Calculated properties

MgCd₂Se₃ (space group Cmc2₁), cell parameters taken from MgCd₂S₃ by GGA-PBE => calculated minimum direct band gap 1.602 eV
Hf₃SiO₈ (space group C2/m) by GGA-PBE => calculated minimum direct band gap 2.688 eV